Calculated properties

Compound & Method & Remark & Shortest bond from adsorbate Ta to surface N [Å] & Shortest bond from adsorbate Ta to surface Ta [Å] & Shortest bond from adsorbate O to surface Ta [Å] & Longest Ta-O bond length within the adsorbate [Å] & Longest C-O bond length within the adsorbate [Å] \\
\hline
Ta(CH$_{3}$O)$_{5}$ adsorbed on the nitrogen-terminated (10-11) face of epsilon-phase TaN & rev-vdW-DF2 & some starts fell apart, so it may be short-lived & 2.23 & 2.94 & 2.04 & 2.22 & 1.44 \\